When P63/mmc PdTe(10-10) on F-43m AlAs(110) is calculated with r2SCAN+rVV10 (remark: this method failed a lab check: work of separation), the interface separation energy is 0.972 J/m2.

We ran r2SCAN+rVV10 on InN (11-20)/KCl (110) and found that its interface separation energy is 0.575 J/m2, its minimum interfacial distance is 2.67 Å and its interfacial dipole shift is 1.42 eV.

We ran r2SCAN+rVV10 on AlP (100)/CaO (100) and found that its interface separation energy is 1.47 J/m2, its minimum interfacial distance is 1.82 Å and its interfacial dipole shift is 2.81 eV.

We ran r2SCAN+rVV10 on Na (110)/NbPd3 (101), coincidence cell 2 and found that its interface separation energy is 1.83 J/m2, its minimum interfacial distance is 2.77 Å and its ΔΦ (Na relative to NbPd3) is -1.68 eV.